Compound, Symmetry, Case, Theory, Remark, Effective activation energy for diffusion via Au vacancies along the b axis at 300 °C (formation + migration) [eV], "E_a = E_f + E_m for diffusion along [010] mediated by Al antisite-vacancy pairs at 300 °C, effective value [eV]", "E_a = E_f + E_m for diffusion along [010] mediated by Au antisite-vacancy pairs at 300 °C, effective value [eV]", "Q_2V,eff (∥ b, 300 °C), E_f,2V + E_m,2V [eV]", Effective activation energy for diffusion via Al interstitials along the b axis at 300 °C (formation + migration) [eV]
AuAl, "P2_1/m, #11", "0.2 at.% excess Al, cell with β = 92°", RPBE + dilute-defect thermodynamics, the same calculation in r2SCAN missed its lab check on diffusion in compounds; a lower path may exist, 1.01, 0.74, 3.25, 1.50, 1.45